Calculated properties

| Formula | Case | Functional | Remark | Quadrupole coupling C_Q of ⁶⁷Zn [MHz] |
|---|---|---|---|---|
| underdense amorphous InGaZnO4 of density 5.53 g/cm³ | Zn atom (bonded to 4 O at 1.93 to 2.00 Å), quenched sample no. 7, free of defects | LAK on r²SCAN geometries | such values missed their lab check; a learned potential made the glass; the sign means little, as η is near 1 | -17.7 |